Calculated properties

Crystal & Space group & Case & lab value & Method & Remark & Result \\
\hline
lutetium zinc sulfide (Lu2ZnS4) & Fd-3m, #227 & - & Lu2ZnS4 (olivine type, Pnma): band gap = 3.7 eV & HSE & - & calculated minimum direct band gap 1.68 eV \\
Li3Mn2(CO3)3F & Cc & - & - & r2SCAN+U & not an altermagnet, but too close in energy to one to be ranked & spin polarisation of the current along its most favourable direction 0.00 %; largest altermagnetic band splitting 0.00 eV; mean altermagnetic band splitting 0.000 eV \\
Al6Ge & Cmcm & - & - & r²SCAN & - & enthalpy of formation 0.04 eV atom⁻¹ \\
Nb28V2Si5 & C2/m & no spin & - & r²SCAN & - & enthalpy of formation -0.22 eV atom⁻¹ \\
lanthanum hafnium arsenide (LaHf3As4) & P6_3/mmc, #194 & - & - & r2SCAN+rVV10 & - & atomic volume 21.7 Å3/atom \\
calcium antimonide (Ca3Sb) & P4/nmm, #129 & - & - & r²SCAN & the magnetic order is undecided & total magnetic moment per atom 0.01 μB per atom \\
niobium cobalt nitride (Nb4Co2N) & Fd-3m, #227 & - & - & r²SCAN & - & rigidity modulus 103 GPa; Young's modulus E 270 GPa \\
iron hydride (Fe3H) & I4/mmm, #139 & - & - & r²SCAN & - & mass per unit volume 7.49 g/cm^3; energy relative to competing phases 28 meV atom⁻¹; cohesive energy Ec 4.05 eV atom⁻¹; N(EF) 0.39 per eV per atom \\
manganese aluminum fluoride (Mn4AlF15) & C2/c, #15 & - & - & r2SCAN+U & - & mass per unit volume 3.63 g/cm^3; energy relative to competing phases 14 meV atom⁻¹ \\
Co4Pd & C2/c & double counting: fixed, bands: pbesol, kelvin: 600 & - & PBEsol+DMFT at 600 K with a fixed double counting, paramagnetic & - & Eg (DMFT, paramagnetic) 0.0 eV; m*/m_band (DMFT) 2.36; Sommerfeld constant per formula unit calculated within DMFT 86.5 mJ/(mol K²); maximum persistent local moment μ_loc (one Cartesian component, paramagnetic DMFT) 0.95 μ_B; highest DMFT-calculated instantaneous local moment along the quantization axis 1.68 μ_B \\
magnesium iron oxide (MgFe4O7) & C2/c, #15 & - & - & HSE & - & enthalpy of formation -1.90 eV atom⁻¹ \\
Cr3Pt intermetallic & Pm-3n, #223 & - & - & r²SCAN & - & K0 123 GPa \\
SrMgFe2 intermetallic & I4/mmm, #139 & - & - & r²SCAN & - & atomic volume 24.9 Å3/atom \\
magnesium hafnium arsenide (Mg2HfAs) & P-3m1, #164 & - & - & r2SCAN+rVV10 & - & enthalpy of formation -0.29 eV atom⁻¹ \\
iron beryllium boride (Fe4Be21B3) & R-3m, #166 & - & - & r²SCAN & the magnetic order is undecided & largest atomic magnetic moment 2.47 μ_B; volume magnetization μ0M 0.16 T; magnitude of the spin polarization at the Fermi level 3 %; energy of the lowest non-ferromagnetic order relative to the ferromagnetic state 15 meV per magnetic atom \\
zeta-phase Ta4C3 & - & (10-14) face & - & r²SCAN & - & E_surf 2.74 J/m^2 \\
NaLi3S2 & P-3m1 & - & - & r²SCAN & - & enthalpy of formation -1.39 eV atom⁻¹ \\
lithium manganese rhodium oxide (Li2Mn3Rh2O10) & I4_1, #80 & element: Li & - & r2SCAN+U & - & average binding energy of lithium to the host lattice 4.61 eV; average voltage for complete lithium deintercalation 4.61 V; (V_filled − V_empty)/V_empty for Li insertion 0.2 %; energy above competing phases after complete Li removal 157 meV atom⁻¹; maximum strain on full Li extraction 0.5 % \\
cobalt manganese indium oxide (CoMnIn2O6) & Pm, #6 & - & - & r2SCAN+U & - & mass per unit volume 6.35 g/cm^3; energy relative to competing phases 88 meV atom⁻¹; N(EF) 0.07 per eV per atom \\
hafnium titanium nitride (Hf2TiN4) & Fd-3m, #227 & - & - & r²SCAN & - & enthalpy of formation -1.71 eV atom⁻¹ \\
zinc tantalum nitride (ZnTaN2) & R-3m, #166 & - & - & r²SCAN & - & enthalpy of formation -0.65 eV atom⁻¹ \\
VO2F & P3_1, #144 & - & - & r²SCAN & - & enthalpy of formation -2.65 eV atom⁻¹ \\
calcium vanadium oxide (Ca4VO5) & R-3m, #166 & - & - & r2SCANh & - & atomic volume 12.8 Å3/atom \\
iron rhenium fluoride (FeReF7) & P-1, #2 & - & - & r2SCAN+U+rVV10 & - & mass per unit volume 5.17 g/cm^3; energy relative to competing phases 10 meV atom⁻¹ \\